DFT results

Compound, Space group, System, Method, Result, expt.
double perovskite WNiBa2O6, -, -, r²SCAN, largest on-site spin moment 1.664 μB, "ordered moment = 2.3 μB (perovskite, for Ni, neutron diffraction)"
Hf4AlN3, P63/mmc, on the lattice of Ti4AlN3, GGA-PBEsol, DOS within ~0.4 eV of E_F 0.195 states/eV per atom, -